initially clean Al(110) surface with Br at a coverage of 2.2 × 10¹⁴ cm⁻², recoil ejection of Br from the surface, Br recoil perpendicular to and away from the surface, outermost site, 1 Br–Al surface bond, cell area 0.90 nm², 0 K / DFT-r2SCAN (remark: this method missed its lab check on differences between elements' cohesive energies) / frozen-atom removal energy (to take neutral Br far away with every atom frozen): 3.33 eV
single Cs atom on freestanding pristine monolayer PtS₂ in the 1T phase, at the saddle point for penetration through the sheet / r²SCAN+rVV10 / deformation energy of the sheet: 8.84 eV
amorphous SiO₂ slab bearing 4.1 OH per square nanometer of surface, band of the O-H stretch of OH bonded to Hf (the lower in wavenumber of 2 such; one mode per cell) at the reacting site before the step O-H* + O-Hf(OH)3* → (O)2Hf(OH)2* + H2O (earlier: HfCl4 binds at O-H and loses Cl as HCl, then H2O replaces the grafted group's Cl with OH, releasing HCl (three times)), in-plane cell area of 1.5 nm² / DFT-PBEsol (remark: not checked against measurements; one small patch, and a learned potential made the glass; rough, from few k-points) / infrared intensity (per cell, summed over both in-plane directions): 53 km/mol
H adsorbed on the Al/Sc-terminated Al₃Sc(111) surface with 6.9 preadsorbed Sc atoms per nm², in-plane cell area 1.16 nm² / r²SCAN+rVV10//rev-vdW-DF2 (remark: the same calculation in rev-vdW-DF2 missed its lab check on clean surfaces; the program warned about an electronic state) / formation energy (against H2(g)): -1.26 eV / change in adsorption energy from the clean surface (positive if weaker): -0.76 eV
6-layer WSe₂ film with stacking AbA BcB CaC BcB CaC AbA, lettered from the bottom, stacking order: bottom → top, anions: uppercase / optB86b-vdW (remark: not checked against measurements) / valence band maximum relative to the vacuum above: -5.111 eV / conduction band minimum relative to the vacuum above: -4.053 eV
amorphous InGaZnO4 with 6.9 OH per nm², reaction O-H* + Si2Cl6 → O-Si(SiCl3)Cl2* + HCl (first ligand exchange; SiCl3 = trichlorosilyl), 1.16 nm² cell / RPBE//r²SCAN+rVV10 (remark: r2SCAN+rVV10 missed its lab check on barriers; a barrierless path may exist; a higher saddle may lie on the way; a lower path may exist; one patch of a glass that a learned potential made) / transition-state energy (relative to the separated reactants): 0.79 eV / reverse barrier (from the adsorbed products): 0.61 eV
Mn at the coincidence-site interface formed by Ru(0001) and low (α) quartz SiO₂(0001) with O termination, ground-state solute site, one solute per 0.82 nm² of interface, lattice-matched at 13:4 surface cells with a 13.9° twist, SiO₂ strained by -0.9% and -0.9% / DFT-r2SCAN (remark: an idealized interface, with no sites tried inside the SiO2) / Hirshfeld magnetic moment of the Mn solute: 3.00 μB
Ag (Fm-3m), Ag vacancy at the 1/2⟨110⟩ edge dislocation, Burgers vector 1/2⟨110⟩, line along ⟨112⟩, glide plane (111), one defect per 9.9 Å of line / DFT-PBEsol / distance of its best site from the core's centre: 5.5 Å
a single Ge adatom on Re(0001) / transition-state theory on PBEsol with r²SCAN+rVV10's prefactor (remark: the same calculation in r2SCAN+rVV10 missed its lab check on barriers) / rate per path of hopping in the easiest direction (25 °C): 3.3e+09 s⁻¹ / rate per path of hopping in the easiest direction (100 °C): 1.2e+10 s⁻¹ / rate per path of hopping in the easiest direction (250 °C): 5.5e+10 s⁻¹
amorphous CaMgSi₂O₆ network, reaction Si-O + NH3 → Si-NH2 + H-O of one molecule with one Si-O bond, one representative 1.68 Å bond, the attacked silicon having 4 O neighbours and the leaving O having 2 Si and 1 Mg neighbours at 96° and 126° from the bond, pre-reaction complex / r²SCAN+rVV10 (remark: a learned potential made the glass; other bonds change too) / distance from the attacked Si to the leaving O: 1.69 Å / distance from the attacked Si to the molecule's N: 2.96 Å / distance from the molecule's N to the transferred H: 1.02 Å / distance from the leaving O to the transferred H: 2.14 Å
hydroxylated m-HfO₂(1̄11) with 2.3 terminal and 2.3 bridging OH groups per nm², band of the antisymmetric Si-Cl stretch of Cl bonded to Hf and Si (one mode per cell) at the reacting site after the step O-H* + Si(nPr)Cl3 → O-Si(nPr)Cl2* + HCl, in-plane cell area of 1.3 nm² / r²SCAN+rVV10 (remark: the product may have lower forms) / mean length of the stretching bonds: 2.260 Å / Cartesian force constant between the bond's two atoms (along the bond): 2.8 eV/Å² / share of the named motion in the band: 32 %
hydroxylated alpha-Al₂O₃ (0001) surface with 15.3 bridging OH groups per square nanometre, reaction O-H* + SbCl3 → O-SbCl2* + HCl (first ligand exchange), A = 1.37 nm² per surface cell / transition-state theory on HSE06-D3(BJ)//r²SCAN+rVV10 (remark: r2SCAN+rVV10 missed its lab check on barriers; a higher saddle may lie on the way) / log10 of the rate of crossing the barrier in s⁻¹ (from the gas at 1 Torr, per free site, 300 °C): 4.0 / log10 of the rate of crossing the barrier in s⁻¹ (from the gas at 1 Torr, per free site, 400 °C): 3.6 / log10 of the rate constant of crossing the barrier in s⁻¹ (from the adsorbed state, 100 °C): 2.5 / log10 of the rate constant of crossing the barrier in s⁻¹ (from the adsorbed state, 200 °C): 4.7 / log10 of the rate constant of crossing the barrier in s⁻¹ (from the adsorbed state, 300 °C): 6.1 / log10 of the rate constant of crossing the barrier in s⁻¹ (from the adsorbed state, 400 °C): 7.1
4H-SiC (P63mc), Mg on Si's site next to interstitial F, 4H polytype, charge -1, C1 but nearly Cs symmetry, local vibrational mode: the highest of 6 found about its light atoms, mainly a stretch of C-F / RPBE at r²SCAN's lattice (remark: the structure changed as it relaxed; further local modes may be missing) / harmonic wavenumber: 987 cm-1
SiF₂CH₃_ad → CH₃_ad + SiF₂_ad on NiSi(010) (Ni/Si-term., b < a < c) / RPBE//rev-vdW-DF2 (remark: not checked against measurements) / reaction energy (each species adsorbed separately): -0.24 eV
gaseous MoH(C6H6)Cl(CO)2 / ωB97X-D3(BJ) / dipole moment: 6.84 D
a-In–Ga–Zn–O with cation ratio In:Ga:Zn = 3:1:1, O atom (bonded to 4 In; 3.77 Å from the defect) at an O vacancy holding one H (charge -1; as H on metal; the missing O was bonded to 3 In and 1 Ga; nearest metals Ga at 1.6 Å, In at 1.8 Å, In at 2.3 Å, In at 2.7 Å and In at 3.4 Å) / LAK on r²SCAN geometries (remark: such values missed their lab check; a learned potential made the glass; metals trap two of the electrons, and in HSE06 such forms are almost never as stable as charge +1) / quadrupole coupling C_Q of ¹⁷O: 4.86 MHz
amorphous Ga₂O₃ network, reaction Ga-O + HF → Ga-F + H-O of one molecule with one Ga-O bond, one typical bond, r = 1.84 Å, θ(Ga–O–Ga) = 99°/129° to it, nearest neighbors of attacked Ga: 5 O, of leaving O: 3 Ga / rev-vdW-DF2 on r²SCAN+rVV10 geometries (remark: the same calculation in r2SCAN+rVV10 missed its lab check on reaction energies; a learned potential made the glass; other bonds change too; the search is unsure in glasses with a metal; the attacked bond doesn't fully break) / reaction energy (from the free gas and the empty glass, negative if favourable): -0.35 eV
GaAs, complex formed by oxygen on the arsenic site and beryllium on the gallium site, charge -1, spin 1/2, about Cs symmetry, nucleus: As with 4 Ga at 2.44 to 2.46 Å, 2.46 Å from the atom with the most spin, mean of 2 alike / r²SCAN on HSE06 geometries (remark: this charge is never the stable one) / quadrupole coupling eQVzz/h of ⁷⁵As: 21.4 MHz / net spin on the atom (in its Voronoi cell): 0.050 electrons
SiH₃SiHSiH₃ adsorbed on Si-terminated IrSi(011) (b < a < c) precovered with 5.1 F nm⁻², in-plane cell area 1.57 nm² / rev-vdW-DF2 (remark: this method missed its lab check on clean surfaces; a bond is so stretched that an adsorbate may be little more than its pieces; an adsorbed state may be short-lived; an adsorbate has partly split) / change in adsorption energy from the clean surface (positive if weaker): 0.06 eV
near-interface Ge vacancy in pseudomorphic Ge on Si(001), Ge side of interface 1, 2.2 Å in, site bound to 4 Ge / DFT-HSE06 (remark: one site in one model) / net spin moment (charge state -1): 1 μB / shortest distance across the vacancy, Ge-Ge (charge state -1): 2.78 Å / largest Hirshfeld spin of one atom, on Ge (charge state -1): 0.17 μB
C on O's site with added H near the interface of amorphous HfO2 on amorphous InGa3Zn2O8, 0.1 Å into the amorphous HfO2 from interface 1 / DFT-HSE06 (remark: one site in one model) / net spin moment (charge state -1): 0.00 μB
Ti2AlC (P63/mmc), MAX-phase structure, in shear on (0001) along [1-100], other stresses relaxed / DFT-PBEsol / true shear stress (at 1.4% shear strain): 1.62 GPa / true shear stress (at 3.5% shear strain): 3.97 GPa / true shear stress (at 7% shear strain): 7.36 GPa / true shear stress (at 8.8% shear strain): 8.53 GPa / true shear stress (at 10.5% shear strain): 9.29 GPa / true shear stress (at 11.1% shear strain): 9.34 GPa
second transition state in the aqueous cleavage of the Si-O bond of Si(OH)3-OAs(OH)2 (a cluster model of arsenic-doped oxide) by HO2⁻ (keeping its O-O bond), 3 further explicit waters, etchant at 1 mol/L, associative path; at this point: Si-O breaks / B3LYP-D4/C-PCM / Si-O distance (bond to the leaving group): 2.278 Å / magnitude of the imaginary frequency: 184 cm-1
2H-stacked WS₂ (P63/mmc) in which zirconium substitutes for 4.17% of the tungsten atoms (impurity density 7.7×10²⁰ cm⁻³), layered bulk crystal, periodic neutral dopants, pristine r2SCAN+rVV10 cell, no SOC / TASK on r²SCAN+rVV10 geometries (remark: not checked against measurements; its carriers just fill a band of the ordered array, and might be free in a random alloy) / shift on doping of the lowest level into which the conduction band edge splits: -0.041 eV / spectral weight of the lowest level into which the conduction band edge splits: 19 % / shift on doping of the second-lowest level into which the conduction band edge splits: 0.028 eV / spectral weight of the second-lowest level into which the conduction band edge splits: 35 % / shift on doping of the third-lowest level into which the conduction band edge splits: 0.086 eV / spectral weight of the third-lowest level into which the conduction band edge splits: 39 %
the reaction SiH4* → SiH3* + H* on Si-terminated NiSi2(111) precovered with 7.8 Cl per nm², 1.15 nm² cell / harmonic transition-state theory on RPBE//rev-vdW-DF2 (remark: the surface itself rearranges; the layer rearranges into a higher form than its reference, and a lower one may exist) / log10 of the forward rate constant in s⁻¹ (200 °C): -17.1 / log10 of the forward rate constant in s⁻¹ (300 °C): -12.3 / log10 of the forward rate constant in s⁻¹ (400 °C): -8.9 / log10 of the backward rate constant in s⁻¹ (300 °C, per site at unit coverages): 7.6 / log10 of the reaction probability per collision from the gas (300 °C, if the layer doesn't block it): -26.2
wurtzite AlN with 4.17% Ga and 4.17% Gd on the cation sublattice, zero external stress, single Al₄₄Ga₂Gd₂N₄₈ SQS cell, concerted ferroelectric switching via layered hexagonal geometry / DFT-PBEsol (remark: not checked against measurements) / switching barrier: 209.4 meV per formula unit / energy of the reversed state relative to the start, with the dopants left in place: 0.9 meV per formula unit
amorphous In-Ga-Zn oxide (In:Ga:Zn = 2:3:1), O atom (bonded to 1 In and 2 Ga; 3.07 Å from the defect) at an O vacancy (charge +2; the missing O was bonded to 2 Ga and 1 Zn; nearest metals Zn at 2.2 Å, In at 2.5 Å, Ga at 2.7 Å, Ga at 3.0 Å and Zn at 3.2 Å) / DFT-r2SCAN (remark: such values missed their lab check; a learned potential made the glass) / quadrupole coupling C_Q of ¹⁷O: 5.97 MHz / field-gradient asymmetry η: 0.69
layered hexagonal (held flat) GaN with Zn on 8.33% of the cation sites and Ti on 8.33% of the cation sites, clamped to the wurtzite phase's (0001) plane at +2% biaxial strain, one quasi-random Ga40Zn4Ti4N48 cell / HSE06 on r²SCAN+rVV10 geometries (remark: not checked against measurements) / energy relative to the wurtzite film: 380.9 meV per formula unit
F at the Σ3 STGB (boundary plane (111), tilt axis [11̄0]) in bcc W, interstitial occupancy, solute areal density of 5.75×10¹⁴ cm⁻² / DFT-r2SCAN (remark: the solute changed the boundary's structure) / shortest F-W distance: 2.07 Å / Bader charge of the F solute: -0.80 e / expansion normal to the boundary, relative to the clean one: 0.27 Å
F/NH-terminated β-Si₃N₄(0001) (6.0 F/nm², 6.0 NH/nm²), etch step (*N)SiF3 + HF(g) + NH3(g) → *NH + NH3(g) + SiF4(g) (HF breaking the last Si-N back bond, with NH3 as the proton's relay; once the site has reacted with 2 HF), simulation cell of 1.50 nm² / r²SCAN+rVV10 (remark: not checked against measurements) / co-adsorption energy of both molecules before reaction (negative if bound): -1.36 eV / reaction energy (from the separated reactants to the separated products): -0.77 eV / reaction energy (from the separated reactants to the adsorbed products, before desorption): -1.58 eV / desorption energy of both gaseous products: 0.81 eV
bare RuAl(110), surface Ru atom (bonded to 6 Al and 4 Ru, and to C and Co of the adsorbate; level with the adsorbate-free surface's top heavy atom) beside intact adsorbed dicobalt hexacarbonyl tert-butylacetylene, coverage 1.00 per nm² / r²SCAN ΔSCF on r²SCAN+rVV10 geometries (remark: its lab check passed, but had no case like this; partly dissociated, with a bond stretched by over 18%; its calibration, in a metal, may not carry over; at best metastable, as a reacted form is lower) / core-level Ru 3d5/2 binding energy (from the Fermi level, calibrated to one measured line): 278.96 eV
Ni2Al3 (P-3m1), S migration by the interstitial mechanism, at rest S takes a site of Ni and pushes that atom out / DFT-r2SCAN (remark: not checked against measurements; the lowest interstitial has a host atom off its site, which may take a high barrier to reach; in the undisturbed crystal it would dissolve less, bind to vacancies more strongly and perhaps move faster; reaching this path from the most stable site may cost more) / migration barrier for diffusion in three dimensions (without zero-point energy): 2.90 eV / migration barrier for diffusion in three dimensions (with zero-point energy): 2.90 eV